{"formula": "ZnIn2GeN4", "sg": "I-42m", "xc": "DFT (PBEsol)", "unit cell dimension a [angstrom]": 4.757, "lattice parameter c [angstrom]": 9.381, "calculated density [g/cm^3]": 6.629, "average distance from each atom to its closest neighbor [angstrom]": 1.968}
{"formula": "Ti5Co2", "sg": "C2/c", "case": "[010] axis strained uniaxially by -2%", "xc": "DFT (PBEsol)", "V/N [Å^3/atom]": 14.8}